Simulation summary

Within r²SCAN, B₂HfMoNi [No. 44] is found to have a bulk modulus of 253 GPa.

Within r2SCAN+rVV10, VTe₂/single-layer MoSe₂ is found to have an energy per unit area to separate the interface into unrelaxed slabs of 0.286 J/m2, an interfacial separation d_int of 3.67 angstrom, a contact work function of 4.84 eV and a change in vacuum level upon adsorption of the 2D material of 0.0199 eV.

beta-SiZr [No. 63] was studied in r²SCAN, where its elastic shear modulus equals 98 GPa and its modulus of elasticity equals 242 GPa.

Within r2SCAN+rVV10, P63/mcm Ti5Si3(10-10) on Fm-3m Li3Sb(110) (remark: this method failed a lab check: work of separation) is found to have a work of separation of 1.84 J/m2.

a Re/InAs(110) stack was studied in r2SCAN with HSE06 band edges (remark: this method failed a lab check: a barrier's change between two contacts on one III–V crystal; this method failed a lab check: a barrier's change between two nitrides or other such compounds on Si or Ge), where its Schottky barrier to the conduction band equals -0.606 eV and its Schottky barrier to the valence band equals 0.855 eV.

Within r2SCAN+rVV10, the interface between Ag(111) and TaN-terminated ε-Fe2N-type Ta₂N(112̄1) is found to have a work of separation of 2.52 J/m2, a work of adhesion Wad (at most 2γ_metal) of 2.48 J/m2, a contact angle of 0 degrees and an equilibrium interface separation deq of 2.37 angstrom.

Fm-3m BaTe(100) on Fm-3m HoN(100) was studied in r2SCAN+rVV10, where its work of separation equals 0.495 J/m2, its shortest interfacial contact distance equals 3.32 angstrom and its interfacial dipole energy equals 0.216 eV.

Within r2SCAN+rVV10 with HSE06 band edges, P21/c Ba3P14(011) on I4/mmm Bi2O2Se(112) is found to have an Ev(film) - Ev(substrate) of -0.0674 eV and an Ec(film) - Ec(substrate) of 1.42 eV.

Within a dielectric-dependent hybrid + spin-orbit coupling, NaSbO₃/Sr₀.₅Pb₀.₅Hf₀.₅Ti₀.₅O₃ (substrate: SrTiO₃(001)) is found to have an Ev(first layer) - Ev(second layer) of -1.89 eV, a calculated band gap of the first layer of 3.31 eV and a calculated band gap of the second layer of 3.35 eV.

a film of ScBO₃(101̄1) [R3̄c] on Te₂O₅(001) [P2₁] was studied in r2SCAN+rVV10, where its work of separation equals 1.33 J/m2, its shortest interfacial contact distance equals 1.90 angstrom and its interfacial dipole energy equals -0.574 eV.

Within r2SCAN+rVV10, Im-3m Mo(110) on R-3c Al2O3(0001), fit 3 (remark: this method failed a lab check: work of separation) is found to have a work of separation of 1.45 J/m2.

AlRe₆Si₅Zr₆ [No. 174] was studied in r²SCAN, where its bulk modulus equals 213 GPa.

a CrB₄(101) [Pnnm]/ZnS(110) [F4̄3m] stack, coincidence cell 2 was studied in r2SCAN+rVV10 with HSE06 band edges (remark: this method failed a lab check: a barrier's change between two metals on one substrate), where its Schottky barrier to the conduction band equals 1.22 eV and its Schottky barrier to the valence band equals 2.19 eV.

a NbN(100) [Fm3̄m]/KCl(100) [Fm3̄m] stack was studied in r2SCAN+rVV10 with HSE06 band edges (remark: this method failed a lab check: a barrier's change between two metals on one substrate), where its Schottky barrier to the conduction band equals 1.24 eV and its Schottky barrier to the valence band equals 5.36 eV.

Within r2SCAN+rVV10, Fm-3m Ni(111) on Fm-3m NaBr(100) (remark: this method failed a lab check: work of separation) is found to have a work of separation of 0.521 J/m2.

Within r2SCAN+rVV10, a film of Ti(101̄0) [P6₃/mmc] on ZrSiO₄(110) [I4₁/amd] (remark: this method failed a lab check: work of separation) is found to have a work of separation of 2.59 J/m2.

Al₃Mg₂Na₃S₁₀Zn₂ [No. 122] was studied in r²SCAN, where its V/N equals 22.0 Å³ per atom.

Within r2SCAN+rVV10 with HSE06 band edges, a ZnTe(110) [F4̄3m]/Ba₂BiSbO₆(101̄4) [R3̄] stack is found to have an Ev(film) - Ev(substrate) of 1.71 eV and an Ec(film) - Ec(substrate) of 1.04 eV.

a Ba₃Nb₂O₈(0001) [R3̄m]/Pr₂O₃(0001) [P3̄m1] stack was studied in r2SCAN+rVV10 with HSE06 band edges (remark: 4f levels left out), where its Ev(film) - Ev(substrate) equals -0.755 eV and its Ec(film) - Ec(substrate) equals 0.239 eV.

the BaTa–Al₂O₃ interface was studied in r2SCAN with HSE06 band edges (remark: a learned potential made the glass; doubtful), where its Schottky barrier to the valence band equals 5.11 eV.

Within r2SCAN+rVV10 with HSE06 band edges, an AgScO₂(0001) [R3̄m]/BaMoO₄(001) [I4₁/a] stack is found to have an Ev(film) - Ev(substrate) of 3.51 eV and an Ec(film) - Ec(substrate) of 1.51 eV.

Within HSE06 + spin-orbit coupling, Si₁₋ₓGeₓ (x = 0.90625)/Si₁₋ₓSnₓ (x = 0.03125) (substrate: Si₀.₃₇₅Ge₀.₆₂₅(001)) is found to have an Ec(second layer) - Ec(first layer) of -0.648 eV, an Ev(first layer) - Ev(second layer) of 0.589 eV, a calculated band gap of the first layer of 0.802 eV and a calculated band gap of the second layer of 0.743 eV.

a NaCl(110) [Fm3̄m]/AgGaTe₂(101) [I4̄2d] stack was studied in r2SCAN+rVV10 with HSE06 band edges, where its Ev(film) - Ev(substrate) equals -3.01 eV and its Ec(film) - Ec(substrate) equals 2.61 eV.

a film of GaN(0001)A [P6₃mc] on BN(0001) [P6₃/mmc] was studied in r2SCAN+rVV10, where its work of separation equals 0.597 J/m2, its shortest interfacial contact distance equals 1.58 angstrom and its interfacial dipole energy equals -0.465 eV.

Within r2SCAN+rVV10, a film of ZnS(110) [F4̄3m] on RbDyO₂(101̄4) [R3̄m] is found to have a work of separation of 0.691 J/m2, a shortest interfacial contact distance of 1.95 angstrom and an interfacial dipole energy of 2.66 eV.

a film of OsAl₂(001) [I4/mmm] on TbPO₄(110) [I4₁/amd] was studied in r2SCAN+rVV10, where its work of separation equals 1.10 J/m2, its shortest interfacial contact distance equals 1.98 angstrom and its interfacial dipole energy equals 0.454 eV.

a film of AgBr(100) [Fm3̄m] on LaOBr(001) [P4/nmm] was studied in r2SCAN+rVV10, where its work of separation equals 0.513 J/m2, its shortest interfacial contact distance equals 2.81 angstrom and its interfacial dipole energy equals 0.408 eV.

a film of CdS(100) [F4̄3m] on SrZrO₃(010) [Pnma], coincidence cell 2 was studied in r2SCAN+rVV10, where its work of separation equals 1.08 J/m2, its shortest interfacial contact distance equals 2.17 angstrom and its interfacial dipole energy equals 0.115 eV.

Within r2SCAN+rVV10, a film of Bi₂O₂S(021) [Pnnm] on PbBr₂(001) [Pnma] is found to have a work of separation of 0.349 J/m2, a shortest interfacial contact distance of 2.27 angstrom and an interfacial dipole energy of -0.637 eV.

Fm-3m Pt(100) on Fm-3m ScAs(100) was studied in r2SCAN+rVV10, where its work of separation equals 3.36 J/m2, its shortest interfacial contact distance equals 2.67 angstrom and its interfacial contact potential equals 1.50 eV.

ZrAl2Si [I-4m2] was studied in r²SCAN, where its formation energy per atom equals -0.46 eV per atom.

a Pt₃Te₄(0001) [R3̄m]/AlN(0001)A [P6₃mc] stack, coincidence cell 2 was studied in r2SCAN+rVV10 with HSE06 band edges (remark: this method failed a lab check: a barrier's change between two metals on one substrate), where its Schottky barrier to the conduction band equals 2.41 eV and its Schottky barrier to the valence band equals 3.24 eV.